Calculated properties

[r²SCAN+rVV10] unpassivated Rh(111) surface, reaction Cu(acac)2 → Cu(acac)* + acac* (dissociative adsorption), 0.99 nm² slab cell (remark: crowded by its periodic images; r2SCAN+rVV10's magnetism here may be an artefact; the saddle covers only a later part of the step): Bader atomic charge Q(Rh) of the reacting atom in the transition-state structure = 0.21 e, Bader atomic charge Q(Cu) of the reacting atom in the transition-state structure = 0.70 e